With r²SCAN, we obtain for Si3Ge (P-4m2) with a substitutional Mg concentration of 7.5×10²⁰/cm³ (2.08% of Si lattice sites) (ordered alloy, neutral dopant supercell, mm2 site bonded to 2 Si and 2 Ge, cell not relaxed after doping (undoped r2SCAN lattice)) (remark: not checked against measurements) a lattice strain along c if the cell were freed of 0.463 %, a lattice strain perpendicular to c if the cell were freed of 0.167 %, a linear lattice strain per dopant density of 3.52 Å³ and a calculated change in the band gap from the dopants' lattice strain alone of 0.003 eV.